{"formula": "Ca3La3Pt4", "sg": "R-3", "xc": "r2SCAN+rVV10", "volumetric mass density [g/cm³]": 8.33, "formation energy with respect to competing phases [meV per atom]": 28, "cohesive energy [eV atom⁻¹]": 5.34, "electronic DOS g(E_F) [per eV per atom]": 0.68}
{"formula": "sodium gadolinium sulfide", "sg": "R-3m", "xc": "r2SCAN+rVV10", "volumetric mass density [g/cm³]": 4.45, "formation energy with respect to competing phases [meV per atom]": -118, "cohesive energy [eV atom⁻¹]": 5.00}
{"formula": "LiHf4N5", "sg": "I4/m", "xc": "r2SCAN+rVV10", "volumetric mass density [g/cm³]": 11.76, "formation energy with respect to competing phases [meV per atom]": -9, "cohesive energy [eV atom⁻¹]": 7.16, "electronic DOS g(E_F) [per eV per atom]": 0.19}
{"formula": "NaZnP", "sg": "P4/nmm", "xc": "r2SCAN meta-GGA", "volumetric mass density [g/cm³]": 3.56, "formation energy with respect to competing phases [meV per atom]": 21, "cohesive energy [eV atom⁻¹]": 2.51}
{"formula": "InZr3N2", "sg": "P-6m2", "xc": "r2SCAN meta-GGA", "volumetric mass density [g/cm³]": 7.37, "formation energy with respect to competing phases [meV per atom]": 70, "cohesive energy [eV atom⁻¹]": 6.24, "electronic DOS g(E_F) [per eV per atom]": 0.66}
{"formula": "zinc rhodate spinel", "xc": "r2SCAN meta-GGA", "volumetric mass density [g/cm³]": 7.19, "formation energy with respect to competing phases [meV per atom]": -38, "cohesive energy [eV atom⁻¹]": 4.51}
{"formula": "Ga2SnTe", "sg": "I-42d", "xc": "r2SCAN meta-GGA", "volumetric mass density [g/cm³]": 5.35, "formation energy with respect to competing phases [meV per atom]": 36, "cohesive energy [eV atom⁻¹]": 2.99}
{"formula": "Ba3RhZn3", "sg": "C2/m", "xc": "r2SCAN meta-GGA", "volumetric mass density [g/cm³]": 5.56, "formation energy with respect to competing phases [meV per atom]": 41, "cohesive energy [eV atom⁻¹]": 2.54, "electronic DOS g(E_F) [per eV per atom]": 0.56}
{"formula": "ZnB2Se4", "sg": "I-4", "xc": "r2SCAN+rVV10", "volumetric mass density [g/cm³]": 5.18, "cohesive energy [eV atom⁻¹]": 3.93}
{"formula": "LaCCl", "sg": "C2/m", "xc": "r2SCAN+rVV10", "volumetric mass density [g/cm³]": 4.47, "formation energy with respect to competing phases [meV per atom]": 33, "cohesive energy [eV atom⁻¹]": 5.96, "electronic DOS g(E_F) [per eV per atom]": 0.35}
{"formula": "Ti3AlB4", "sg": "Pmmm", "xc": "r2SCAN meta-GGA", "volumetric mass density [g/cm³]": 4.33, "formation energy with respect to competing phases [meV per atom]": 38, "cohesive energy [eV atom⁻¹]": 6.20, "electronic DOS g(E_F) [per eV per atom]": 0.35}
{"formula": "Hf4BN3", "sg": "Pm-3m", "xc": "DFT (PBEsol)", "volumetric mass density [g/cm³]": 13.39, "formation energy with respect to competing phases [meV per atom]": 12, "electronic DOS g(E_F) [per eV per atom]": 0.27}
{"formula": "LiSc4Pt3", "sg": "I4/mmm", "xc": "r2SCAN meta-GGA", "volumetric mass density [g/cm³]": 8.99, "formation energy with respect to competing phases [meV per atom]": 1, "cohesive energy [eV atom⁻¹]": 5.42, "electronic DOS g(E_F) [per eV per atom]": 0.46}
{"formula": "Co7Ge", "sg": "Pmm2", "xc": "r2SCAN meta-GGA", "volumetric mass density [g/cm³]": 9.15, "formation energy with respect to competing phases [meV per atom]": 54, "cohesive energy [eV atom⁻¹]": 4.59, "electronic DOS g(E_F) [per eV per atom]": 0.66}
{"formula": "LaAu2Zn4", "sg": "P4_2/mnm", "xc": "r2SCAN meta-GGA", "volumetric mass density [g/cm³]": 10.16, "formation energy with respect to competing phases [meV per atom]": 15, "cohesive energy [eV atom⁻¹]": 2.84, "electronic DOS g(E_F) [per eV per atom]": 0.29}
{"formula": "ScNi6Ge4", "sg": "P-6m2", "xc": "r2SCAN meta-GGA", "volumetric mass density [g/cm³]": 7.95, "formation energy with respect to competing phases [meV per atom]": -3, "cohesive energy [eV atom⁻¹]": 4.74, "electronic DOS g(E_F) [per eV per atom]": 0.53}
{"formula": "MnTi3Se8", "sg": "R-3m", "xc": "r2SCAN+rVV10", "volumetric mass density [g/cm³]": 5.13, "formation energy with respect to competing phases [meV per atom]": 26, "cohesive energy [eV atom⁻¹]": 4.44, "electronic DOS g(E_F) [per eV per atom]": 0.18}
{"formula": "Zr8Ge7OsO32", "sg": "C2", "xc": "r2SCAN meta-GGA", "volumetric mass density [g/cm³]": 6.35, "formation energy with respect to competing phases [meV per atom]": 39, "cohesive energy [eV atom⁻¹]": 6.29}
{"formula": "La2RhAl4Si2", "sg": "I4/mmm", "xc": "r2SCAN meta-GGA", "volumetric mass density [g/cm³]": 4.92, "formation energy with respect to competing phases [meV per atom]": 25, "cohesive energy [eV atom⁻¹]": 4.88, "electronic DOS g(E_F) [per eV per atom]": 0.36}
{"formula": "Cs2LiVO4", "sg": "Cmc21", "xc": "r2SCAN+rVV10", "volumetric mass density [g/cm³]": 4.36, "formation energy with respect to competing phases [meV per atom]": -27, "cohesive energy [eV atom⁻¹]": 4.92}
{"formula": "NbNi4Rh", "sg": "F-43m", "xc": "r2SCAN meta-GGA", "volumetric mass density [g/cm³]": 9.91, "formation energy with respect to competing phases [meV per atom]": -9, "cohesive energy [eV atom⁻¹]": 5.34, "electronic DOS g(E_F) [per eV per atom]": 0.61}
{"formula": "NaCuO", "sg": "I4/mmm", "xc": "r2SCAN meta-GGA", "volumetric mass density [g/cm³]": 3.83, "formation energy with respect to competing phases [meV per atom]": -49, "cohesive energy [eV atom⁻¹]": 3.71}
{"formula": "moganite (silicon(IV) oxide)", "xc": "r2SCAN meta-GGA", "volumetric mass density [g/cm³]": 2.63, "formation energy with respect to competing phases [meV per atom]": -388, "cohesive energy [eV atom⁻¹]": 6.47, "measured": "SiO2 (phase not stated): density 2.65 g/cm³ (crystalline); SiO2 (α-quartz, P3221): cohesive energy 1859 kJ/mol, or 6.4226 eV per atom (298 K, enthalpy of atomisation from thermochemical data)"}
{"formula": "Li16CuFe8B7O32", "sg": "C2", "xc": "HSE06 hybrid DFT", "volumetric mass density [g/cm³]": 3.28, "formation energy with respect to competing phases [meV per atom]": 62}
{"formula": "BiNb8Mo7O32", "sg": "Fmmm", "xc": "r2SCAN+U", "volumetric mass density [g/cm³]": 6.06, "formation energy with respect to competing phases [meV per atom]": 41}
{"formula": "NaNi3O5", "sg": "Pnma", "xc": "r2SCAN meta-GGA", "volumetric mass density [g/cm³]": 5.22, "formation energy with respect to competing phases [meV per atom]": 38, "cohesive energy [eV atom⁻¹]": 4.46}
{"formula": "Ta2Mo", "sg": "I4/mmm", "xc": "r2SCAN+rVV10", "volumetric mass density [g/cm³]": 14.94, "formation energy with respect to competing phases [meV per atom]": -2, "cohesive energy [eV atom⁻¹]": 7.72, "electronic DOS g(E_F) [per eV per atom]": 0.91}
{"formula": "scheelite thorium orthogermanate", "xc": "r2SCAN meta-GGA", "volumetric mass density [g/cm³]": 7.99, "formation energy with respect to competing phases [meV per atom]": -8, "cohesive energy [eV atom⁻¹]": 6.55, "measured": "density 7.98 g/cm³ (scheelite (α), directly measured density)"}
{"formula": "AgCu2AsTe4", "sg": "I-42m", "xc": "r2SCAN+rVV10", "volumetric mass density [g/cm³]": 6.18, "formation energy with respect to competing phases [meV per atom]": 30, "cohesive energy [eV atom⁻¹]": 3.09, "electronic DOS g(E_F) [per eV per atom]": 0.15}
{"formula": "zinc-blende GaSb", "sg": "F-43m", "case": "no spin", "xc": "r2SCAN+rVV10", "volumetric mass density [g/cm³]": 5.58, "cohesive energy [eV atom⁻¹]": 3.11, "measured": "GaSb (F-43m): density 5.61 g/cm³ (300 K); GaSb (zincblende, F-43m): cohesive energy 3 eV per atom"}
{"formula": "Ni2V8O15", "sg": "C2/c", "xc": "r2SCAN+U", "volumetric mass density [g/cm³]": 5.10, "formation energy with respect to competing phases [meV per atom]": 19, "electronic DOS g(E_F) [per eV per atom]": 0.14}
{"formula": "rock-salt lanthanum monobismuthide", "case": "nonmagnetic calculation", "xc": "r2SCAN meta-GGA", "volumetric mass density [g/cm³]": 7.82, "cohesive energy [eV atom⁻¹]": 4.42, "electronic DOS g(E_F) [per eV per atom]": 0.066}